PBEsol on HSE06 geometries run on m-HfO2, complex formed by a Ta-for-Hf substitution and a Sc-for-Hf substitution, charge -1, spin 1/2, about C1 symmetry, nucleus: Hf with 7 O at 2.01 to 2.27 Å, 4.01 Å from the atom with the most spin (remark: hardly checked against measurements for such a metal; the isotropic part lacks core polarization) finished: isotropic hyperfine coupling constant of ¹⁷⁷Hf = 5.65 MHz, dipolar ¹⁷⁷Hf hyperfine coupling constant T (A∥ = a_iso + 2T) = 0.36 MHz